First-principles data

Compound; Symmetry; Functional; Remark; Heat of formation [eV/atom]
Cu1 Pt1 Ti1 W1; Pmmm; MACE-MPA-0 (machine-learned potential); doubtful: it relaxed to a cell whose proportions differ from the given one's by over 8%; -0.23
Pd1 Sr2; Fm3̄m; DFT-HSE06; doubtful: it includes the strain energy of another functional's geometry; -0.47
Rh2 Sc1 Si2; I4/mmm; DFT-r2SCAN; -; -1.10
Ag3 Bi1 Te4; C2/m; r2SCAN+SOC; doubtful: it includes the strain energy of another functional's geometry; -0.07
Y2PtCu; Amm2; DFT (LDA); doubtful: it includes the strain energy of another functional's geometry; -0.78
F6 Fe1 La1; Fm3̄m; DFT-HSE06; -; -3.48
Y3Ru2Au; P4/mmm; DFT-r2SCAN; -; -0.58
RbNaSc2S4; P-6m2; WC; -; -1.80